Simulation summary

Calculations on a Si dangling bond (backed by two Si and one Ge, a centre of the Pb family) with added NH2 near the interface of SiO2/Si0.75Ge0.25(001) strained to Si (depth in Si0.75Ge0.25 = 0.9 Å, relative to interface 1) with r²SCAN (remark: one site in one model; shallow levels aren't counted; a lower structure may be missing) yield a charge state stable throughout the band gap of Si0.75Ge0.25 of 0.00 e.

Calculations on N on Si's site with added H near the interface of pseudomorphic Si0.75Ge0.25 on Si(001) (7.2 Å on the silicon side of interface no. 1) with r²SCAN (remark: one site in one model; shallow levels aren't counted) yield a charge state stable throughout the band gap of Si0.75Ge0.25 of 0.00 e.

With r²SCAN, we obtain for an O vacancy near the interface of HfO2/SiO2 on Si0.75Ge0.25(001) strained to Si (2.8 Å into the amorphous SiO2 from interface 1, the upper (001) face of Si0.75Ge0.25 against SiO2) (remark: one site in one model; shallow levels aren't counted) a charge state stable throughout the band gap of Si0.75Ge0.25 of 0.00 e.